First-principles data

Within DD-r2SCANH, bismuth antimonate in Cmc21 is found to have a computed band gap of 4.51 eV.

Within r2SCAN, BiTeF in P63mc (+2% biaxial strain in the (0001) plane) is found to have an energy relative to the unstrained cell of 5.472 meV/atom and a mean in-plane stress, positive in tension of 1.527 GPa.

PtAu3 in Pm-3m (on the lattice of PtPd3) was studied in r2SCAN, where its density of states within about 0.2 eV of the Fermi level equals 0.386 states/eV per atom, its mean Fermi velocity equals 8.333 10⁵ m/s, its Drude plasma energy (mean over directions) equals 7.758 eV and its resistivity times mean free path, ρλ (mean over directions) equals 9.030 10⁻¹⁶ Ω m².

Ba2SrNBi in P4/mmm was studied in optPBE-vdW, where its bulk modulus equals 39 GPa.

Within PBEsol, Hf2CuNi3Al2 in P-4m2 is found to have a phonon-limited resistivity at 300 K of 37.6 μΩ cm.

Mg2Zn3Se3Te2 in R3m was studied in MACE-MPA-0+D3(BJ) (machine-learned potential), where its volume equals 26.6 Å³ per atom.

Within PBEsol, W2Ru3Cu3 in Amm2 is found to have a phonon-limited resistivity at 300 K of 37.9 μΩ cm.

MgZr2Ta in Cmmm was studied in optB88-vdW, where its density of states within about 0.2 eV of the Fermi level equals 0.956 states/eV per atom and its mean Fermi velocity equals 2.895 10⁵ m/s.

Within MACE-MPA-0 (machine-learned potential), SrMgCuGa in R3m is found to have a shear modulus (Hill average) of 17.91 GPa, a Young's modulus (Hill average) of 45.53 GPa, an elastic constant C11 of 77.03 GPa, an elastic constant C12 of 25.81 GPa, an elastic constant C13 of 22.26 GPa and an elastic constant C33 of 32.54 GPa.

Within PBEsol, ilmenite-type zinc metastannate (+3.6% uniaxial strain along [0001], other dimensions held) (remark: without LO-TO splitting) is found to have a highest zone-center phonon of 582 cm⁻¹.

Within r2SCAN+rVV10+SOC, La3N2S in P-3m1 is found to have a volume of 20.5 Å³ per atom.

VMoNbC3 in Imm2 was studied in OFR2, where its density of states within about 0.2 eV of the Fermi level equals 0.547 states/eV per atom.